Relaxed structures from a DFT study of interstitial Cu at the 90° Shockley partial in Ge (Fd-3m)

They can include metastable forms and reference structures, such as a clean host or a free molecule. Learned potentials proposed many of the starting structures, and made any amorphous part.

The defect in the dipole's cell (CuGe576, net moment 1 μB), relaxed in r2SCAN:
577
Lattice="19.6666 -19.7399 -0.006 21.9507 19.7399 -0.0039 0 0 16.0607" pbc="T T T"
Ge 17.193 -13.558 0.04
Ge 24.109 -13.555 0.038
Ge 19.504 -12.734 0.033
Ge 26.375 -12.683 0.03
Ge 12.457 -10.283 0.029
Ge 14.795 -9.45 -0.005
Ge 10.131 -6.043 0.048
Ge 32.086 3.539 0.028
Ge 32.078 6.056 0.025
Ge 34.413 6.952 0.038
Ge 27.412 9.454 -0.002
Ge 29.752 10.287 0.028
Ge 15.836 12.709 0.031
Ge 22.713 12.745 0.034
Ge 18.109 13.564 0.034
Ge 25.025 13.567 0.045
Ge 21.943 -16.855 0.094
Ge 17.302 -16.018 0.08
Ge 7.799 -6.948 0.052
Ge 10.119 -3.519 0.07
Ge 33.2 -3.026 0.072
Ge 5.279 -2.869 0.111
Ge 36.949 2.875 0.084
Ge 9.04 3.032 0.115
Ge 4.544 3.731 0.098
Ge 18.017 16.013 0.081
Ge 24.924 16.028 0.088
Ge 20.285 16.862 0.09
Ge 39.668 -0.414 0.16
Ge 2.593 0.424 0.191
Ge 37.328 0.42 0.205
Ge 4.946 -0.408 0.263
Ge 32.792 -0.644 0.435
Ge 9.486 0.653 0.547
Ge 11.86 0.67 1.494
Ge 30.441 -0.557 1.578
Ge 16.44 -0.414 1.767
Ge 23.372 -0.407 1.836
Ge 18.799 0.415 1.833
Ge 25.726 0.423 1.774
Ge 29.777 -10.217 1.94
Ge 32.088 -7.075 1.938
Ge 25.239 -6.972 1.947
Ge 20.66 -6.164 1.945
Ge 27.541 -6.154 1.926
Ge 20.767 -3.702 1.905
Ge 27.616 -3.706 1.892
Ge 13.727 -3.63 1.899
Ge 29.933 -2.96 1.895
Ge 16.128 -2.864 1.895
Ge 23.099 -2.861 1.897
Ge 19.094 2.867 1.893
Ge 26.06 2.869 1.898
Ge 12.306 3.051 1.865
Ge 28.465 3.627 1.89
Ge 21.427 3.709 1.905
Ge 14.618 3.758 1.88
Ge 14.677 6.198 1.922
Ge 21.54 6.171 1.946
Ge 16.977 7.002 1.944
Ge 10.122 7.108 1.939
Ge 12.434 10.248 1.945
Ge 20.669 -13.559 2.047
Ge 15.999 -12.75 2.042
Ge 22.961 -12.726 2.039
Ge 15.971 -10.276 2.006
Ge 22.923 -10.269 1.995
Ge 18.3 -9.456 1.994
Ge 11.288 -9.427 2.038
Ge 25.215 -9.421 1.984
Ge 18.331 -6.991 1.953
Ge 11.303 -6.915 2.042
Ge 34.359 -6.228 2.041
Ge 13.661 -6.117 1.958
Ge 33.384 2.764 2.046
Ge 28.538 6.114 1.96
Ge 7.852 6.261 2.048
Ge 30.897 6.912 2.022
Ge 23.87 6.997 1.955
Ge 16.999 9.448 1.985
Ge 30.919 9.426 2.037
Ge 23.906 9.462 1.996
Ge 19.291 10.286 1.995
Ge 26.236 10.279 2.009
Ge 19.255 12.741 2.039
Ge 26.213 12.752 2.047
Ge 21.548 13.57 2.048
Ge 18.489 -16.849 2.097
Ge 20.778 -16.016 2.093
Ge 13.672 -13.594 2.054
Ge 6.588 -6.147 2.065
Ge 34.304 -3.792 2.091
Ge 6.509 -3.671 2.105
Ge 36.547 -2.9 2.097
Ge 8.827 -2.768 2.117
Ge 5.691 2.897 2.116
Ge 35.719 3.668 2.085
Ge 7.912 3.829 2.111
Ge 21.444 16.026 2.093
Ge 23.735 16.857 2.103
Ge 1.483 -0.418 2.193
Ge 36.264 -0.448 2.236
Ge 40.754 0.427 2.177
Ge 6.054 0.445 2.295
Ge 33.892 0.309 2.372
Ge 8.432 -0.324 2.483
Cu 31.474 1.116 3.158
Ge 12.925 -0.311 3.576
Ge 29.1 0.274 3.688
Ge 15.322 0.426 3.75
Ge 19.913 -0.42 3.848
Ge 26.729 -0.444 3.803
Ge 28.63 -9.436 3.949
Ge 28.63 -7.016 3.935
Ge 30.945 -6.31 3.935
Ge 24.104 -6.158 3.949
Ge 30.941 -3.905 3.914
Ge 17.276 -3.701 3.909
Ge 24.194 -3.705 3.912
Ge 19.635 -2.875 3.91
Ge 26.507 -2.888 3.894
Ge 12.557 -2.762 3.898
Ge 22.262 0.427 3.854
Ge 29.577 2.744 3.914
Ge 15.667 2.873 3.879
Ge 22.557 2.881 3.911
Ge 17.985 3.699 3.904
Ge 24.918 3.707 3.913
Ge 11.258 3.936 3.898
Ge 18.089 6.158 3.946
Ge 11.262 6.338 3.935
Ge 13.576 7.041 3.934
Ge 19.499 -12.739 4.048
Ge 26.374 -12.684 4.044
Ge 12.451 -10.292 4.045
Ge 19.461 -10.278 4.007
Ge 26.341 -10.25 3.996
Ge 14.792 -9.455 4.01
Ge 21.771 -9.451 3.997
Ge 14.821 -6.969 3.97
Ge 21.796 -6.993 3.958
Ge 17.175 -6.168 3.956
Ge 32.065 6.038 4.041
Ge 25.024 6.173 3.959
Ge 20.4 6.996 3.958
Ge 27.379 6.97 3.971
Ge 13.578 9.461 3.954
Ge 20.433 9.456 3.998
Ge 27.413 9.454 4.012
Ge 15.868 10.272 3.996
Ge 22.745 10.283 4.009
Ge 29.753 10.286 4.043
Ge 15.836 12.708 4.045
Ge 22.713 12.745 4.05
Ge 21.942 -16.855 4.109
Ge 17.295 -16.022 4.096
Ge 17.188 -13.562 4.056
Ge 24.108 -13.556 4.053
Ge 7.8 -6.948 4.067
Ge 10.131 -6.044 4.062
Ge 10.12 -3.52 4.085
Ge 33.15 -2.972 4.097
Ge 5.279 -2.869 4.126
Ge 36.941 2.869 4.111
Ge 9.04 3.031 4.13
Ge 32.114 3.487 4.084
Ge 4.543 3.731 4.113
Ge 34.408 6.936 4.055
Ge 18.108 13.565 4.055
Ge 25.025 13.567 4.06
Ge 18.013 16.015 4.108
Ge 24.924 16.028 4.103
Ge 20.281 16.863 4.11
Ge 39.646 -0.415 4.193
Ge 2.592 0.423 4.208
Ge 4.946 -0.408 4.278
Ge 37.295 0.414 4.255
Ge 32.66 -0.585 4.512
Ge 9.489 0.653 4.561
Ge 11.862 0.67 5.508
Ge 30.275 -0.665 5.597
Ge 16.439 -0.414 5.784
Ge 25.692 0.43 5.84
Ge 27.518 -6.192 5.941
Ge 27.566 -3.757 5.91
Ge 20.764 -3.703 5.924
Ge 13.727 -3.63 5.914
Ge 29.876 -3.054 5.906
Ge 16.128 -2.864 5.911
Ge 23.095 -2.862 5.918
Ge 23.35 -0.407 5.872
Ge 18.797 0.414 5.851
Ge 19.094 2.866 5.909
Ge 26.059 2.874 5.92
Ge 12.306 3.052 5.88
Ge 21.427 3.709 5.922
Ge 14.619 3.758 5.895
Ge 14.677 6.198 5.937
Ge 15.971 -10.274 6.022
Ge 22.914 -10.279 6.01
Ge 29.776 -10.218 5.954
Ge 18.3 -9.456 6.01
Ge 25.205 -9.437 6
Ge 32.086 -7.08 5.951
Ge 18.33 -6.991 5.969
Ge 25.219 -6.995 5.962
Ge 20.659 -6.165 5.962
Ge 34.351 -6.219 6.041
Ge 13.661 -6.117 5.973
Ge 28.468 3.64 5.953
Ge 28.538 6.124 5.978
Ge 21.54 6.171 5.961
Ge 16.977 7.002 5.959
Ge 23.87 6.997 5.971
Ge 10.121 7.107 5.954
Ge 16.998 9.448 5.998
Ge 30.921 9.422 6.049
Ge 23.907 9.462 6.011
Ge 12.433 10.245 5.959
Ge 19.291 10.285 6.011
Ge 26.237 10.279 6.024
Ge 18.485 -16.851 6.114
Ge 20.775 -16.019 6.108
Ge 13.674 -13.589 6.075
Ge 20.664 -13.563 6.062
Ge 15.999 -12.746 6.058
Ge 22.957 -12.733 6.054
Ge 11.289 -9.428 6.054
Ge 11.303 -6.916 6.057
Ge 6.589 -6.147 6.08
Ge 34.289 -3.779 6.094
Ge 6.511 -3.671 6.119
Ge 36.525 -2.885 6.113
Ge 8.828 -2.768 6.132
Ge 33.406 2.774 6.136
Ge 5.691 2.897 6.131
Ge 35.719 3.679 6.109
Ge 7.912 3.829 6.126
Ge 7.852 6.261 6.063
Ge 30.902 6.907 6.05
Ge 19.255 12.739 6.056
Ge 26.214 12.752 6.061
Ge 21.548 13.57 6.063
Ge 21.444 16.027 6.109
Ge 23.735 16.857 6.119
Ge 1.482 -0.418 6.21
Ge 40.752 0.427 6.196
Ge 36.156 -0.436 6.272
Ge 6.056 0.445 6.309
Ge 8.434 -0.324 6.497
Ge 33.77 0.331 6.457
Ge 12.926 -0.311 7.591
Ge 29.223 0.32 7.647
Ge 26.837 -0.419 7.803
Ge 15.322 0.427 7.767
Ge 30.945 -3.926 7.926
Ge 17.275 -3.7 7.926
Ge 24.207 -3.691 7.93
Ge 19.633 -2.875 7.928
Ge 26.522 -2.867 7.91
Ge 12.558 -2.761 7.913
Ge 19.904 -0.42 7.872
Ge 22.248 0.429 7.885
Ge 29.645 2.762 7.936
Ge 15.666 2.874 7.895
Ge 22.555 2.882 7.928
Ge 17.984 3.698 7.92
Ge 24.915 3.711 7.935
Ge 11.258 3.937 7.912
Ge 11.262 6.339 7.949
Ge 13.576 7.042 7.949
Ge 19.462 -10.276 8.023
Ge 26.339 -10.254 8.012
Ge 14.794 -9.451 8.026
Ge 21.773 -9.448 8.013
Ge 28.628 -9.442 7.966
Ge 14.822 -6.966 7.986
Ge 21.8 -6.988 7.975
Ge 28.628 -7.024 7.952
Ge 30.944 -6.325 7.952
Ge 17.175 -6.167 7.972
Ge 24.11 -6.149 7.966
Ge 18.089 6.157 7.961
Ge 25.023 6.176 7.976
Ge 20.4 6.995 7.973
Ge 27.378 6.974 7.99
Ge 13.578 9.461 7.969
Ge 20.434 9.455 8.013
Ge 27.412 9.457 8.028
Ge 15.866 10.278 8.006
Ge 22.745 10.283 8.024
Ge 15.831 12.715 8.05
Ge 21.942 -16.856 8.124
Ge 17.298 -16.021 8.114
Ge 17.188 -13.56 8.072
Ge 24.107 -13.558 8.068
Ge 19.499 -12.737 8.064
Ge 26.373 -12.688 8.06
Ge 12.455 -10.286 8.061
Ge 7.801 -6.949 8.081
Ge 10.132 -6.043 8.077
Ge 10.121 -3.519 8.1
Ge 33.162 -3.007 8.126
Ge 5.28 -2.869 8.14
Ge 36.944 2.875 8.129
Ge 9.04 3.032 8.145
Ge 32.09 3.522 8.093
Ge 4.543 3.729 8.127
Ge 32.077 6.044 8.072
Ge 34.41 6.949 8.073
Ge 29.754 10.285 8.057
Ge 22.714 12.745 8.064
Ge 18.104 13.57 8.066
Ge 25.026 13.567 8.074
Ge 18.006 16.023 8.118
Ge 24.925 16.028 8.117
Ge 20.276 16.865 8.122
Ge 39.629 -0.414 8.203
Ge 2.597 0.424 8.221
Ge 4.949 -0.408 8.292
Ge 37.269 0.414 8.259
Ge 32.705 -0.629 8.543
Ge 9.489 0.653 8.576
Ge 11.861 0.671 9.523
Ge 30.341 -0.65 9.554
Ge 16.437 -0.413 9.802
Ge 25.737 0.425 9.833
Ge 20.768 -3.701 9.94
Ge 27.586 -3.742 9.922
Ge 13.726 -3.629 9.931
Ge 29.9 -3.033 9.908
Ge 16.128 -2.863 9.927
Ge 23.1 -2.858 9.934
Ge 23.38 -0.405 9.879
Ge 18.793 0.416 9.872
Ge 19.092 2.868 9.926
Ge 26.068 2.873 9.934
Ge 12.306 3.052 9.895
Ge 28.473 3.641 9.943
Ge 21.425 3.71 9.939
Ge 14.618 3.76 9.911
Ge 15.972 -10.272 10.038
Ge 22.918 -10.274 10.026
Ge 29.776 -10.221 9.971
Ge 18.301 -9.454 10.026
Ge 25.209 -9.431 10.015
Ge 32.087 -7.087 9.97
Ge 18.332 -6.989 9.985
Ge 25.228 -6.987 9.977
Ge 20.661 -6.163 9.978
Ge 27.528 -6.181 9.956
Ge 13.662 -6.115 9.989
Ge 28.542 6.125 9.991
Ge 14.676 6.2 9.953
Ge 21.539 6.172 9.977
Ge 16.976 7.003 9.971
Ge 23.868 6.999 9.988
Ge 10.121 7.105 9.97
Ge 16.998 9.449 10.008
Ge 23.906 9.464 10.027
Ge 12.433 10.239 9.977
Ge 19.291 10.286 10.024
Ge 26.236 10.282 10.039
Ge 18.49 -16.848 10.128
Ge 20.779 -16.017 10.123
Ge 13.674 -13.587 10.089
Ge 20.667 -13.561 10.077
Ge 15.999 -12.745 10.074
Ge 22.959 -12.73 10.069
Ge 11.289 -9.424 10.069
Ge 11.303 -6.913 10.073
Ge 34.358 -6.239 10.063
Ge 6.589 -6.146 10.094
Ge 34.299 -3.808 10.118
Ge 6.511 -3.671 10.133
Ge 36.525 -2.886 10.129
Ge 8.829 -2.768 10.147
Ge 33.388 2.772 10.132
Ge 5.692 2.897 10.146
Ge 35.707 3.678 10.119
Ge 7.912 3.828 10.141
Ge 7.851 6.259 10.079
Ge 30.903 6.92 10.065
Ge 30.92 9.43 10.067
Ge 19.254 12.741 10.066
Ge 26.214 12.754 10.076
Ge 21.548 13.57 10.076
Ge 21.444 16.027 10.12
Ge 23.735 16.856 10.131
Ge 1.483 -0.419 10.218
Ge 40.754 0.428 10.199
Ge 36.168 -0.433 10.295
Ge 6.058 0.445 10.323
Ge 8.435 -0.324 10.512
Ge 33.783 0.329 10.479
Ge 12.922 -0.31 11.607
Ge 29.285 0.317 11.647
Ge 26.881 -0.413 11.805
Ge 15.317 0.428 11.782
Ge 30.953 -3.913 11.939
Ge 17.278 -3.698 11.941
Ge 24.219 -3.685 11.942
Ge 19.637 -2.873 11.943
Ge 26.538 -2.858 11.922
Ge 12.556 -2.761 11.929
Ge 19.919 -0.418 11.884
Ge 22.271 0.428 11.893
Ge 29.649 2.77 11.936
Ge 15.665 2.874 11.91
Ge 22.56 2.883 11.942
Ge 17.982 3.702 11.935
Ge 24.92 3.709 11.945
Ge 11.258 3.936 11.929
Ge 19.466 -10.273 12.038
Ge 26.341 -10.251 12.027
Ge 14.796 -9.449 12.041
Ge 21.776 -9.444 12.028
Ge 28.63 -9.438 11.981
Ge 14.824 -6.964 12.001
Ge 21.806 -6.984 11.989
Ge 28.632 -7.019 11.967
Ge 30.947 -6.314 11.966
Ge 17.177 -6.165 11.987
Ge 24.116 -6.144 11.98
Ge 18.087 6.162 11.976
Ge 25.025 6.175 11.989
Ge 11.261 6.338 11.966
Ge 13.576 7.042 11.967
Ge 20.399 6.997 11.988
Ge 27.379 6.976 12.001
Ge 13.577 9.462 11.988
Ge 20.433 9.456 12.027
Ge 27.412 9.459 12.042
Ge 15.87 10.265 12.023
Ge 22.744 10.284 12.038
Ge 21.944 -16.855 12.138
Ge 17.298 -16.018 12.126
Ge 17.192 -13.557 12.086
Ge 24.109 -13.556 12.083
Ge 19.502 -12.735 12.079
Ge 26.374 -12.685 12.075
Ge 12.457 -10.282 12.075
Ge 7.799 -6.945 12.097
Ge 10.131 -6.042 12.093
Ge 10.119 -3.519 12.116
Ge 33.177 -3.012 12.14
Ge 36.944 2.878 12.136
Ge 32.092 3.528 12.098
Ge 4.545 3.731 12.143
Ge 32.079 6.049 12.082
Ge 34.412 6.954 12.087
Ge 29.752 10.292 12.072
Ge 15.84 12.697 12.066
Ge 22.713 12.745 12.078
Ge 18.107 13.567 12.08
Ge 25.025 13.566 12.089
Ge 18.013 16.019 12.129
Ge 24.925 16.027 12.131
Ge 20.282 16.863 12.135
Ge 5.28 -2.87 12.154
Ge 39.651 -0.414 12.211
Ge 2.598 0.424 12.231
Ge 9.04 3.031 12.161
Ge 4.949 -0.409 12.305
Ge 37.304 0.42 12.265
Ge 32.736 -0.631 12.565
Ge 9.487 0.653 12.593
Ge 11.859 0.67 13.54
Ge 30.373 -0.639 13.586
Ge 16.437 -0.413 13.813
Ge 25.77 0.423 13.842
Ge 27.597 -3.734 13.936
Ge 13.726 -3.629 13.945
Ge 29.911 -3.021 13.925
Ge 16.127 -2.863 13.941
Ge 23.109 -2.855 13.947
Ge 23.403 -0.403 13.89
Ge 18.794 0.417 13.879
Ge 19.093 2.869 13.938
Ge 26.072 2.874 13.944
Ge 12.306 3.051 13.911
Ge 28.474 3.644 13.944
Ge 14.618 3.759 13.927
Ge 22.921 -10.272 14.041
Ge 29.776 -10.218 13.987
Ge 18.304 -9.452 14.04
Ge 25.211 -9.427 14.03
Ge 32.084 -7.074 13.989
Ge 18.336 -6.987 14
Ge 25.232 -6.982 13.992
Ge 20.666 -6.16 13.992
Ge 27.532 -6.174 13.971
Ge 13.661 -6.115 14.003
Ge 20.775 -3.698 13.953
Ge 21.426 3.711 13.951
Ge 28.543 6.127 14.002
Ge 14.677 6.199 13.969
Ge 21.538 6.173 13.991
Ge 16.976 7.003 13.991
Ge 23.869 6.998 14.001
Ge 10.121 7.107 13.986
Ge 16.998 9.449 14.03
Ge 23.906 9.463 14.042
Ge 12.431 10.249 13.994
Ge 19.292 10.285 14.04
Ge 18.491 -16.848 14.14
Ge 20.78 -16.016 14.137
Ge 13.679 -13.583 14.101
Ge 20.669 -13.559 14.092
Ge 16.003 -12.742 14.088
Ge 22.961 -12.728 14.084
Ge 15.975 -10.27 14.053
Ge 11.289 -9.423 14.084
Ge 11.303 -6.913 14.088
Ge 34.365 -6.253 14.073
Ge 6.588 -6.147 14.111
Ge 34.316 -3.828 14.12
Ge 36.536 -2.891 14.14
Ge 33.397 2.78 14.132
Ge 35.713 3.684 14.129
Ge 7.852 6.261 14.094
Ge 30.902 6.926 14.073
Ge 30.919 9.434 14.079
Ge 26.236 10.279 14.055
Ge 19.256 12.739 14.081
Ge 26.213 12.753 14.092
Ge 21.549 13.57 14.092
Ge 21.447 16.026 14.135
Ge 23.737 16.856 14.146
Ge 6.509 -3.671 14.15
Ge 8.827 -2.768 14.163
Ge 1.492 -0.418 14.231
Ge 40.769 0.43 14.209
Ge 5.691 2.897 14.162
Ge 7.912 3.829 14.157
Ge 36.21 -0.435 14.29
Ge 6.053 0.445 14.339
Ge 8.432 -0.325 14.529
Ge 33.849 0.346 14.467
Ge 12.924 -0.311 15.622
Ge 29.306 0.324 15.683
Ge 26.897 -0.411 15.828
Ge 15.32 0.427 15.796
Ge 26.543 -2.854 15.937
Ge 12.557 -2.761 15.944
Ge 19.914 -0.418 15.89
Ge 22.264 0.427 15.893
Ge 29.647 2.776 15.938
Ge 15.666 2.873 15.925
Ge 11.258 3.936 15.944
Ge 26.342 -10.248 16.042
Ge 21.777 -9.443 16.043
Ge 28.631 -9.433 15.997
Ge 14.823 -6.965 16.015
Ge 21.807 -6.983 16.005
Ge 28.633 -7.012 15.984
Ge 30.944 -6.294 15.988
Ge 17.176 -6.165 16.001
Ge 24.118 -6.142 15.995
Ge 30.958 -3.886 15.965
Ge 17.277 -3.699 15.954
Ge 24.223 -3.683 15.957
Ge 19.636 -2.873 15.954
Ge 22.557 2.881 15.954
Ge 17.984 3.7 15.95
Ge 24.917 3.707 15.955
Ge 18.089 6.159 15.992
Ge 25.024 6.173 16.003
Ge 11.262 6.339 15.981
Ge 13.576 7.042 15.981
Ge 20.4 6.996 16.003
Ge 27.379 6.969 16.016
Ge 13.578 9.462 16.001
Ge 20.433 9.456 16.043
Ge 15.868 10.274 16.044
Ge 19.467 -10.273 16.053
Ge 22.745 10.284 16.054
